Calculated properties

Crystal, Case, Functional, Remark, "Relaxation energy in charge state +2, from the equilibrium geometry of charge state +1 [eV]", Huang–Rhys S of the final charge state +2 after a vertical transition at the geometry of charge state +1, Effective phonon frequency ħΩ for charge state +2 in the +2/+1 configuration coordinate diagram [meV], "Relaxation energy in charge state +1, from the equilibrium geometry of charge state +2 [eV]", Huang–Rhys S of the final charge state +1 after a vertical transition at the geometry of charge state +2, Effective phonon frequency ħΩ for charge state +1 in the +2/+1 configuration coordinate diagram [meV]
monoclinic HfO2, "carbon in an interstitial position, net spin moment: 0 μB for charge +2, 1 μB for charge +1", HISS, such values missed their lab check, 1.78, 40, 41, 1.48, 33, 41